Simulation summary

- amorphous SiO2 with 4.1×10¹⁴ OH/cm², reaction O-H* + Si(nPr)Cl3 → O-Si(nPr)Cl2* + HCl (first ligand exchange), surface cell area 1.45 nm²: transition-state theory on ωB97M-V//r2SCAN+rVV10 (remark: r2SCAN+rVV10 missed its lab check on barriers; a higher saddle may lie on the way; one patch of a glass that a learned potential made) log10 of the rate coefficient in s⁻¹ for crossing the barrier out of the adsorbed state at 300 °C -0.3, log10 of the rate coefficient in s⁻¹ for crossing the barrier out of the adsorbed state at 400 °C 1.4
- an adlayer of N(CH3)2 on Al/Co-terminated CoAl(110), 0.91 nm² cell: optB88-vdW//rev-vdW-DF2 (remark: not checked against measurements; the surface itself rearranges; at best metastable in rev-vdW-DF2; a forced packing, past saturation; lies above a mixture of thinner and denser layers in rev-vdW-DF2) mean energy of formation per adspecies at a surface density of 7.7 nm⁻², relative to CH4(g), NH3(g) and H2(g) 3.11 eV